r²SCAN+U, harmonic gives monoclinic LaCu2O4 (space group C2/c) a lowest optical phonon at Γ (negative if imaginary) by r2SCAN+U of 134 cm⁻¹, a highest phonon at Γ without the LO shift by r2SCAN+U of 621 cm⁻¹, a lowest phonon among the waves that double the cell (negative if imaginary) by r2SCAN+U of 67 cm⁻¹, a most imaginary phonon (negative, or 0 if there is none) by r2SCAN+U of 0 cm⁻¹, a top of the phonon spectrum by r2SCAN+U of 639 cm⁻¹ and a mean phonon frequency by r2SCAN+U of 327 cm⁻¹.